[DFT-PBEsol] Cs2NiTeO6 in P-3m1 (remark: doubtful: two programs disagree under PBEsol): directionally averaged hole effective mass (harmonic mean) = 4.976 mₑ
[DFT-PBEsol] In2Ga2Al3As7 in R3m: cell volume per atom = 24.3 Å^3/atom
[DFT (r2SCAN)] AgAlTe2 in I-42d: directionally averaged hole effective mass (harmonic mean) = 0.323 mₑ
[hybrid DFT (HSE06)] tetragonal YRh4Si6 in I-42m, #121 (remark: doubtful: it includes the strain energy of another functional's geometry): enthalpy of formation = -0.88 eV atom⁻¹
[SevenNet-0 (machine-learned potential)] tetragonal NiCu2Al3 in P4/mmm, #123 (remark: doubtful: it relaxed to a cell whose proportions differ from the given one's by over 8%): enthalpy of formation = -0.37 eV atom⁻¹
[r²SCAN+D3(BJ)] monoclinic TiPt2SSe5 in Cm, #8: cell volume per atom = 21.3 Å^3/atom
[DFT-PBEsol] rhombohedral LaCr4Se8 in R-3m, #166, ISPIN = 1: near-Fermi-level density of states (DOS, window half-width ≈ 0.4 eV) = 1.538 states/eV per atom, E − E(FM start) = 787.9 meV per Cr atom
[DFT-PBEsol] trigonal PdAu3Sb6 in P3m1, #156: calculated VBM–CBM gap = 0.00 eV
[DFT (r2SCAN)] tetragonal CoPd4Ni2Cu in P4mm, #99: near-Fermi-level density of states (DOS, window half-width ≈ 0.2 eV) = 0.957 states/eV per atom, spin polarization near the Fermi level = -67.36 %, maximum local spin moment = 2.204 μB
[hybrid DFT (HSE06)] hexagonal BaRh3Sn2 in P6/mmm, #191, biaxial ε_∥ = -3%, (11-20) plane: cell volume per atom = 20.2 Å^3/atom
[DFT (r2SCAN)] rhombohedral Ru2Co4Ni in R3m, #160: magnetization M = 1.29 μB per atom
[TPSSh] BiRhF6 in R-3: calculated VBM–CBM gap = 2.94 eV
[MACE-MPA-0 (machine-learned potential)] monoclinic Pt2Pd2Ni5 in C2/m, #12: lowest zone-center optical phonon frequency (negative if imaginary) = 92.38 cm^-1
[vdW-DF-cx] Mg2PbZnTe4 in Cm, on the lattice of Mg2CdZnTe4: calculated smallest direct gap = 1.320 eV
[EAM (force field)] tetragonal Ta8Co in I4/mmm, #139, biaxial ε_∥ = -3%, (001) plane: strain energy E_s = 15.95 meV per atom, average in-plane stress (tensile positive) = -4.835 GPa
[rVV10] CH3SiNO in Pnma (remark: without LO-TO splitting): maximum zone-center phonon frequency (no LO-TO splitting) = 2280 cm^-1